{"compound": "RbAgS", "space_group": "Cmcm, #63", "method": "r2SCAN meta-GGA", "computed band gap [eV]": 2.36}
{"compound": "Ac2NiO4", "space_group": "Immm", "method": "r²SCAN linear response", "energy width of the spin-wave dispersion from a linear-response (LR) calculation [meV]": 126, "Curie-Weiss temperature from linear response [K]": -386, "spin-wave speed c from linear-response exchange parameters [km s⁻¹]": 54.3}
{"compound": "wurtzite-stannite Cu2ZnGeS4", "space_group": "Pmn21", "experiment": "density 4.34 g/cm³ (orthorhombic, experimental density)", "method": "r2SCAN meta-GGA", "ρ [g/cc]": 4.41, "energy relative to competing phases [meV per atom]": 6, "cohesive energy Ec [eV per atom]": 3.68}
{"compound": "zircon-type LuCrO₄", "method": "DFT (PBE)", "E_form [eV per atom]": -2.58}